Calculated properties

We ran PBEsol on LaIn3 (Pm-3m, cubic) and found that its volume is 26.0 Å³/atom. When CdHgSTe (P3m1, trigonal) is calculated with r²SCAN+rVV10, the volume is 30.1 Å³/atom.